First-principles data

Within optPBE-vdW, the (110) surface of Sc2PtSn (space group P4/mmm) (9.3 Å film) (remark: doubtful: it includes the strain energy of another functional's geometry) is found to have a surface energy of 0.95 J/m². The (112̄0) face of Ba1 Fe1 O6 Te1 (space group P312, trigonal) (thickness t = 10.2 Å) was studied in r²SCAN, where its surface energy equals 0.75 J/m². The (0 1 0) face of B1 Pt2 (space group Pnnm, orthorhombic) (thickness t = 13.9 Å) was studied in vdW-DF3-opt1 (remark: doubtful: it includes the strain energy of another functional's geometry), where its surface energy equals 2.29 J/m². Within MACE-MPA-0 (machine-learned potential), the (1 1 0) face of Ag2 Au1 Pt1 (space group Pmm2, orthorhombic) (thickness t = 9.2 Å) is found to have a surface energy of 0.87 J/m². The (110) surface of Fr2Ni3Te4 (space group Fmmm) (11.4 Å film) was studied in r2SCAN+rVV10, where its surface energy equals 0.70 J/m². The (1 0 0) face of Na2 Pd1 Se2 (space group Cmc2₁, orthorhombic) (thickness t = 3.7 Å) was studied in DFT-LDA (remark: doubtful: it includes the strain energy of another functional's geometry), where its surface energy equals 0.70 J/m². The (1 1 0) face of Sb1 Sc1 Se1 (space group P4/nmm, tetragonal) (thickness t = 13.4 Å) was studied in HISS (remark: doubtful: it includes the strain energy of another functional's geometry), where its surface energy equals 0.46 J/m². Within r²SCAN, the (1 0 0) face of Se3 Si1 Y4 (space group I4/mmm, tetragonal) (thickness t = 14.3 Å) is found to have a surface energy of 0.67 J/m². The (100) surface of LaPd2Sb2 (space group P4/nmm) (7.0 Å film) was studied in r²SCAN, where its surface energy equals 0.84 J/m². The (1 0 0) face of Ir1 P1 Zr1 (space group Pnma, orthorhombic) (thickness t = 9.7 Å) was studied in r²SCAN, where its surface energy equals 2.47 J/m². Within GGA-PBEsol, the (112̄0) face of Cu1 Ge1 U1 (space group P6̄m2, hexagonal) (thickness t = 10.2 Å) is found to have a surface energy of 1.75 J/m². The (1 0 0) face of Co1 Ni1 Ru1 (space group C2/m, monoclinic) (thickness t = 20.9 Å) was studied in HISS (remark: doubtful: it includes the strain energy of another functional's geometry), where its surface energy equals 2.01 J/m². Within GGA-PBEsol, the (110) surface of Rh5Pt (space group P4/mmm) (7.6 Å film) is found to have a surface energy of 2.71 J/m². The (1 1 1) face of C1 Sc6 Si2 (space group Fm3̄m, cubic) (thickness t = 15.0 Å) was studied in GGA-PBEsol, where its surface energy equals 1.34 J/m². Within DFT-LDA, the (112̄0) face of Al2 Ge2 O8 Sr1 (space group P3̄, trigonal) (thickness t = 8.0 Å) (remark: doubtful: it includes the strain energy of another functional's geometry) is found to have a surface energy of 1.48 J/m². Within PET-OMAD-S (machine-learned potential), the (0 0 1) face of As1 Ir1 Te1 (space group P2₁3, cubic) (thickness t = 15.4 Å) is found to have a surface energy of 1.15 J/m². The (1 0 0) face of Nb1 W1 (space group P4/nmm, tetragonal) (thickness t = 11.3 Å) was studied in MS1 (remark: doubtful: it includes the strain energy of another functional's geometry), where its surface energy equals 2.88 J/m². Within SevenNet-l3i5 (machine-learned potential), the (0001) face of corundum-type In₂O₃ (space group R3̄c, rhombohedral) (thickness t = 9.7 Å) is found to have a surface energy of 0.99 J/m². The (100) surface of LaNiSiN (space group P4/nmm) (5.7 Å film) was studied in SevenNet-l3i5 (machine-learned potential), where its surface energy equals 1.09 J/m². The (100) surface of Hf2CoSn (space group P21/m) (10.9 Å film) was studied in HSE (remark: doubtful: it includes the strain energy of another functional's geometry), where its surface energy equals 1.40 J/m². The (0 0 1) face of Ge1 Hf1 Mo1 (space group Pnma, orthorhombic) (thickness t = 12.4 Å) was studied in DFT-LDA (remark: doubtful: it includes the strain energy of another functional's geometry), where its surface energy equals 2.47 J/m². The (001) surface of Y6Rh5Ga (space group Immm) (7.2 Å film) was studied in vdW-DF-C09 (remark: doubtful: it includes the strain energy of another functional's geometry), where its surface energy equals 1.67 J/m². The (0001) surface of Fe2Ga3 (space group P-3m1) (19.5 Å film) was studied in r²SCAN, where its surface energy equals 1.76 J/m². Within GGA-PBEsol, the (112̄0) face of Bi2 Hf3 P2 Ti1 (space group P3m1, trigonal) (thickness t = 9.4 Å) is found to have a surface energy of 1.66 J/m². The (10-11) surface of YSi2 (space group P6/mmm) (13.1 Å film) was studied in r2SCAN+SOC (remark: doubtful: it includes the strain energy of another functional's geometry), where its surface energy equals 0.63 J/m². Within GGA-PBEsol, the (0 1 0) face of Mo1 Nb1 P3 Ta1 (space group Amm2, orthorhombic) (thickness t = 8.1 Å) (remark: doubtful: the cells may differ in a second way, such as a distortion that only some of them made, so their differences needn't come from the stated change) is found to have a surface energy of 2.73 J/m². Within HSE, the (101) surface of Sr2Ag (space group I4/mcm) (10.5 Å film) (remark: doubtful: it includes the strain energy of another functional's geometry) is found to have a surface energy of 0.41 J/m². Within r²SCAN, the (11-20) surface of Ti4C2GeSn (space group P-6m2) (6.2 Å film) is found to have a surface energy of 2.29 J/m². The (1 0 0) face of Ir4 Ru1 (space group I4/m, tetragonal) (thickness t = 15.1 Å) was studied in DFT-LDA (remark: doubtful: it includes the strain energy of another functional's geometry), where its surface energy equals 3.90 J/m². Within r²SCAN, the (0 0 1) face of Dy1 O4 V1 (space group I4₁/a, tetragonal) (thickness t = 5.6 Å) (remark: doubtful: the cell isn't fully relaxed) is found to have a surface energy of 0.60 J/m². The (1 0 0) face of Ga1 Ni1 O3 (space group R3̄, rhombohedral) (thickness t = 8.2 Å) was studied in GGA-PBEsol, where its surface energy equals 1.58 J/m². Within GGA-PBEsol, the (101̄0) face of As1 Rh1 Ti1 (space group P6̄2m, hexagonal) (thickness t = 22.3 Å) is found to have a surface energy of 2.17 J/m².